Calculated properties

ZrHfSrBaO₆ in P4/nmm, #129 by r²SCAN+D3(BJ)-ATM → E_f -3.6 eV atom⁻¹
Fe-Pt-Ni compound Fe₂PtNi₉ in P4/mmm, #123 by LDA (remark: doubtful: it includes the strain energy of another functional's geometry) → E_f 0.0 eV atom⁻¹
titanium ruthenium carbide TiRuC in P6̄2m, #189 by vdW-DF (remark: doubtful: it includes the strain energy of another functional's geometry) → E_f -0.3 eV atom⁻¹
zinc manganese fluoride ZnMnF₄ in P4/mmm, #123 by PBE → E_f -2.2 eV atom⁻¹
Hg₈Te₃Se₂S₃ in P4mm, #99 by LDA (remark: doubtful: it includes the strain energy of another functional's geometry) → E_f 0.2 eV atom⁻¹
scandium tantalum boride ScTaB₄ in Pmmm, #47 by MS2 (remark: doubtful: it includes the strain energy of another functional's geometry) → E_f -0.9 eV atom⁻¹
platinum chromium oxide PtCrO₂ in C2/m, #12 by PBE → E_f -1.4 eV atom⁻¹
strontium calcium molybdenum oxide Sr₂CaMoO₆ in Fm3̄m, #225 by PBE (remark: doubtful: it includes the strain energy of another functional's geometry) → E_f -2.6 eV atom⁻¹